Calculated properties

HSE06 + transition-state theory with r2SCAN prefactors predicts that interstitial H in amorphous In-Ga-Zn oxide (In:Ga:Zn = 1:3:2) (168-atom sample no. 3) (remark: a learned potential made the glass; the activation energy is too high, to judge by measurements) has an activation energy of the defect's diffusivity at charge +1, 100 to 400 °C of 1.70 eV and a common logarithm of the pre-exponential diffusion constant D₀ in cm² s⁻¹, charge state +1, 100 to 400 °C of -1.5. HSE06 (relaxed in HSE06) + transition-state theory with r2SCAN prefactors gives missing oxygen atom in an amorphous InGaZnO₄ network quenched at 270 K/ps (168-atom sample no. 5) (remark: a learned potential made the glass; not checked against measurements; corrected for the glass's own relaxation; a lower path may be missing) an activation energy of the defect's diffusivity at charge +2, 100 to 400 °C of 0.96 eV and a common logarithm of the pre-exponential diffusion constant D₀ in cm² s⁻¹, charge state +2, 100 to 400 °C of -2.8. HSE06 (relaxed in HSE06) + transition-state theory with r2SCAN prefactors predicts that an O vacancy in amorphous In-Zn oxide (In:Zn = 5:1) (mean over samples) (remark: a learned potential made the glass; not checked against measurements) has an activation energy of the defect's diffusivity at charge +2, 100 to 400 °C of 1.16 eV. HISS + transition-state theory with r2SCAN prefactors gives interstitial H in a non-crystalline In-Ga-Zn mixed oxide (In:Ga:Zn = 2:3:1 by moles of metal) (174-atom sample no. 2) (remark: a learned potential made the glass; the activation energy is too high, to judge by measurements) an activation energy of the defect's diffusivity at charge +1, 100 to 400 °C of 1.42 eV and a common logarithm of the pre-exponential diffusion constant D₀ in cm² s⁻¹, charge state +1, 100 to 400 °C of -1.8. HSE06 + transition-state theory with r2SCAN prefactors predicts that hydrogen interstitial (H_i) in amorphous In-Zn oxide with In:Zn = 2:1 (mean over samples) (remark: a learned potential made the glass; the activation energy is too high, to judge by measurements) has an activation energy of the defect's diffusivity at charge +1, 100 to 400 °C of 1.30 eV. HSE06 (relaxed in HSE06) + transition-state theory with r2SCAN prefactors predicts that interstitial H in a non-crystalline In-Ga-Zn mixed oxide (In:Ga:Zn = 2:1:1 by moles of metal) (171-atom sample no. 4) (remark: a learned potential made the glass; the activation energy is too high, to judge by measurements) has an activation energy of the defect's diffusivity at charge +1, 100 to 400 °C of 0.98 eV and a common logarithm of the pre-exponential diffusion constant D₀ in cm² s⁻¹, charge state +1, 100 to 400 °C of -3.0. HSE06 (relaxed in HSE06) + transition-state theory with r2SCAN prefactors predicts that interstitial H in amorphous In-Ga oxide (In:Ga = 2:1) (mean over samples) (remark: a learned potential made the glass; the activation energy is too high, to judge by measurements) has an activation energy of the defect's diffusivity at charge +1, 100 to 400 °C of 1.29 eV. HSE06 (relaxed in HSE06) + transition-state theory with r2SCAN prefactors gives oxygen vacancy (V_O) in amorphous gallium zinc oxide with Ga:Zn = 5:1 (174-atom sample no. 1) (remark: a learned potential made the glass; not checked against measurements; corrected for the glass's own relaxation; a lower path may be missing) an activation energy of the defect's diffusivity at charge +2, 100 to 400 °C of 1.92 eV and a common logarithm of the pre-exponential diffusion constant D₀ in cm² s⁻¹, charge state +2, 100 to 400 °C of -1.6. DD-PBE0 + transition-state theory with r2SCAN prefactors predicts that interstitial H in amorphous In-Ga oxide (In:Ga = 1:2) (180-atom sample no. 5) (remark: a learned potential made the glass; the activation energy is too high, to judge by measurements) has an activation energy of the defect's diffusivity at charge +1, 100 to 400 °C of 1.35 eV and a common logarithm of the pre-exponential diffusion constant D₀ in cm² s⁻¹, charge state +1, 100 to 400 °C of -0.6. r2SCAN + transition-state theory predicts that hydrogen interstitial (H_i) in amorphous In-Zn oxide with In:Zn = 1:3 (153-atom sample no. 7) (remark: a learned potential made the glass; the activation energy is too high, to judge by measurements) has an activation energy of the defect's diffusivity at charge +1, 100 to 400 °C of 1.27 eV and a common logarithm of the pre-exponential diffusion constant D₀ in cm² s⁻¹, charge state +1, 100 to 400 °C of -0.5. r2SCAN + transition-state theory predicts that oxygen vacancy (V_O) in amorphous indium gallium oxide with In:Ga = 1:1 (180-atom sample no. 3) (remark: a learned potential made the glass; not checked against measurements; corrected for the glass's own relaxation) has an activation energy of the defect's diffusivity at charge +2, 100 to 400 °C of 1.75 eV and a common logarithm of the pre-exponential diffusion constant D₀ in cm² s⁻¹, charge state +2, 100 to 400 °C of -0.7. r2SCAN + transition-state theory gives oxygen vacancy in amorphous In–Ga–Zn–O (In:Ga:Zn = 10:1:1) (mean over samples) (remark: a learned potential made the glass; not checked against measurements) an activation energy of the defect's diffusivity at charge +2, 100 to 400 °C of 1.17 eV. r2SCAN + transition-state theory gives O-vacancy defect in amorphous Ga₂O₃ (180-atom sample no. 6) (remark: a learned potential made the glass; not checked against measurements; corrected for the glass's own relaxation) an activation energy of the defect's diffusivity at charge +2, 100 to 400 °C of 1.86 eV and a common logarithm of the pre-exponential diffusion constant D₀ in cm² s⁻¹, charge state +2, 100 to 400 °C of -1.2. DD-PBE0 + transition-state theory with r2SCAN prefactors predicts that interstitial H in amorphous In-Ga-Zn oxide (In:Ga:Zn = 1:2:1) (171-atom sample no. 4) (remark: a learned potential made the glass; the activation energy is too high, to judge by measurements) has an activation energy of the defect's diffusivity at charge +1, 100 to 400 °C of 1.37 eV and a common logarithm of the pre-exponential diffusion constant D₀ in cm² s⁻¹, charge state +1, 100 to 400 °C of -1.6. DD-PBE0 + transition-state theory with r2SCAN prefactors gives oxygen vacancy in amorphous In–Ga–Zn–O (In:Ga:Zn = 1:3:6) (154-atom sample no. 5) (remark: a learned potential made the glass; not checked against measurements) an activation energy of the defect's diffusivity at charge +2, 100 to 400 °C of 1.63 eV and a common logarithm of the pre-exponential diffusion constant D₀ in cm² s⁻¹, charge state +2, 100 to 400 °C of -1.1. r2SCAN + transition-state theory gives hydrogen interstitial (H_i) in amorphous In-Ga oxide with In:Ga = 1:5 (180-atom sample no. 1) (remark: a learned potential made the glass; the activation energy is too high, to judge by measurements) an activation energy of the defect's diffusivity at charge +1, 100 to 400 °C of 1.40 eV and a common logarithm of the pre-exponential diffusion constant D₀ in cm² s⁻¹, charge state +1, 100 to 400 °C of -1.4. HSE06 + transition-state theory with r2SCAN prefactors gives interstitial H in amorphous In-W oxide (In:W = 14:1) (156-atom sample no. 1) (remark: a learned potential made the glass; the activation energy is too high, to judge by measurements) an activation energy of the defect's diffusivity at charge +1, 100 to 400 °C of 1.27 eV and a common logarithm of the pre-exponential diffusion constant D₀ in cm² s⁻¹, charge state +1, 100 to 400 °C of -1.9. r2SCAN + transition-state theory predicts that oxygen vacancy (V_O) in amorphous gallium zinc oxide with Ga:Zn = 1:1 (162-atom sample no. 7) (remark: a learned potential made the glass; not checked against measurements) has an activation energy of the defect's diffusivity at charge +2, 100 to 400 °C of 1.56 eV and a common logarithm of the pre-exponential diffusion constant D₀ in cm² s⁻¹, charge state +2, 100 to 400 °C of -1.5. DD-PBE0 + transition-state theory with r2SCAN prefactors gives oxygen vacancy in amorphous In–Ga–Zn–O (In:Ga:Zn = 4:1:1) (mean over samples) (remark: a learned potential made the glass; not checked against measurements) an activation energy of the defect's diffusivity at charge +2, 100 to 400 °C of 1.36 eV. r2SCAN + transition-state theory predicts that interstitial H in a non-crystalline In-Ga-Zn mixed oxide (In:Ga:Zn = 2:1:2 by moles of metal) (161-atom sample no. 2) (remark: a learned potential made the glass; the activation energy is too high, to judge by measurements) has an activation energy of the defect's diffusivity at charge +1, 100 to 400 °C of 1.43 eV and a common logarithm of the pre-exponential diffusion constant D₀ in cm² s⁻¹, charge state +1, 100 to 400 °C of -1.0. DD-PBE0 + transition-state theory with r2SCAN prefactors gives oxygen vacancy in amorphous In–Ga–Zn–O (In:Ga:Zn = 3:1:1) (168-atom sample no. 6) (remark: a learned potential made the glass; not checked against measurements) an activation energy of the defect's diffusivity at charge +2, 100 to 400 °C of 1.80 eV and a common logarithm of the pre-exponential diffusion constant D₀ in cm² s⁻¹, charge state +2, 100 to 400 °C of 0.7. HSE06 + transition-state theory with r2SCAN prefactors gives hydrogen interstitial (H_i) in amorphous In-Ga oxide with In:Ga = 3:1 (180-atom sample no. 5) (remark: a learned potential made the glass; the activation energy is too high, to judge by measurements) an activation energy of the defect's diffusivity at charge +1, 100 to 400 °C of 1.56 eV and a common logarithm of the pre-exponential diffusion constant D₀ in cm² s⁻¹, charge state +1, 100 to 400 °C of -1.2. HISS + transition-state theory with r2SCAN prefactors gives interstitial H in a non-crystalline In-Ga-Zn mixed oxide (In:Ga:Zn = 4:2:3 by moles of metal) (168-atom sample no. 2) (remark: a learned potential made the glass; the activation energy is too high, to judge by measurements; the highest saddle's energy is only estimated) an activation energy of the defect's diffusivity at charge +1, 100 to 400 °C of 1.54 eV and a common logarithm of the pre-exponential diffusion constant D₀ in cm² s⁻¹, charge state +1, 100 to 400 °C of -0.8. HSE06 + transition-state theory with r2SCAN prefactors gives hydrogen interstitial (H_i) in amorphous In-Zn oxide with In:Zn = 1:1 (162-atom sample no. 7) (remark: a learned potential made the glass; the activation energy is too high, to judge by measurements) an activation energy of the defect's diffusivity at charge +1, 100 to 400 °C of 1.14 eV and a common logarithm of the pre-exponential diffusion constant D₀ in cm² s⁻¹, charge state +1, 100 to 400 °C of -1.5. DD-PBE0 + transition-state theory with r2SCAN prefactors predicts that oxygen vacancy in amorphous In–Ga–Zn–O (In:Ga:Zn = 3:2:1) (174-atom sample no. 5) (remark: a learned potential made the glass; not checked against measurements) has an activation energy of the defect's diffusivity at charge +2, 100 to 400 °C of 1.32 eV and a common logarithm of the pre-exponential diffusion constant D₀ in cm² s⁻¹, charge state +2, 100 to 400 °C of -1.2. HISS + transition-state theory with r2SCAN prefactors gives oxygen vacancy in amorphous In–Ga–Zn–O (In:Ga:Zn = 1:4:1) (mean over samples) (remark: a learned potential made the glass; not checked against measurements) an activation energy of the defect's diffusivity at charge +2, 100 to 400 °C of 1.76 eV. HISS + transition-state theory with r2SCAN prefactors gives oxygen vacancy (V_O) in amorphous indium zinc oxide with In:Zn = 1:2 (156-atom sample no. 4) (remark: a learned potential made the glass; not checked against measurements) an activation energy of the defect's diffusivity at charge +2, 100 to 400 °C of 1.07 eV and a common logarithm of the pre-exponential diffusion constant D₀ in cm² s⁻¹, charge state +2, 100 to 400 °C of -2.8. r2SCAN + transition-state theory gives O-vacancy defect in amorphous In₂O₃ (180-atom sample no. 7) (remark: a learned potential made the glass; not checked against measurements; corrected for the glass's own relaxation) an activation energy of the defect's diffusivity at charge +2, 100 to 400 °C of 1.57 eV and a common logarithm of the pre-exponential diffusion constant D₀ in cm² s⁻¹, charge state +2, 100 to 400 °C of 0.7. DD-PBE0 + transition-state theory with r2SCAN prefactors predicts that interstitial H in a non-crystalline In-Ga-Zn mixed oxide (In:Ga:Zn = 2:1:3 by moles of metal) (162-atom sample no. 2) (remark: a learned potential made the glass; the activation energy is too high, to judge by measurements) has an activation energy of the defect's diffusivity at charge +1, 100 to 400 °C of 1.14 eV and a common logarithm of the pre-exponential diffusion constant D₀ in cm² s⁻¹, charge state +1, 100 to 400 °C of -1.2. r2SCAN + transition-state theory predicts that oxygen vacancy (V_O) in amorphous gallium zinc oxide with Ga:Zn = 1:5 (150-atom sample no. 6) (remark: a learned potential made the glass; not checked against measurements; corrected for the glass's own relaxation) has an activation energy of the defect's diffusivity at charge +2, 100 to 400 °C of 1.22 eV and a common logarithm of the pre-exponential diffusion constant D₀ in cm² s⁻¹, charge state +2, 100 to 400 °C of -1.7. HSE06 (relaxed in HSE06) + transition-state theory with r2SCAN prefactors gives oxygen vacancy in amorphous In–Ga–Zn–O (In:Ga:Zn = 5:1:6) (162-atom sample no. 5) (remark: a learned potential made the glass; not checked against measurements) an activation energy of the defect's diffusivity at charge +2, 100 to 400 °C of 1.06 eV and a common logarithm of the pre-exponential diffusion constant D₀ in cm² s⁻¹, charge state +2, 100 to 400 °C of -1.2. HISS + transition-state theory with r2SCAN prefactors predicts that interstitial H in a non-crystalline In-Sn-Zn mixed oxide (In:Sn:Zn = 3:1:2 by moles of metal) (145-atom sample no. 1) (remark: a learned potential made the glass; the activation energy is too high, to judge by measurements) has an activation energy of the defect's diffusivity at charge +1, 100 to 400 °C of 1.14 eV and a common logarithm of the pre-exponential diffusion constant D₀ in cm² s⁻¹, charge state +1, 100 to 400 °C of -2.2.